DFT results

RPBE ΔSCF on r²SCAN+rVV10 geometries gives an O atom (bonded to H and C) of intact adsorbed HCOOH on bare (111)-oriented platinum surface (adsorbed at an areal density of 0.94/nm²) an E$_B$(O 1s) (E$_F$ = 0, calibrated to one experimental line) of 533.00 eV.
r²SCAN+rVV10 gives a gain peak (mostly the Si-H stretch of SiH bonded to three Si) in the infrared difference spectrum (after less before, reacting groups only, field normal to the surface, 20 cm-1 line width) of the step SiH2Cl2(g) → SiHCl2* + H* (at two bonded surface atoms (bare Ge and bare Ge)) on otherwise hydrogen-covered silicon (110) face (1.3 nm² surface cell) (remark: not checked against measurements; the product may have lower forms) an IR intensity gain per cell, expressed as a single line of equal peak height of 10 km/mol.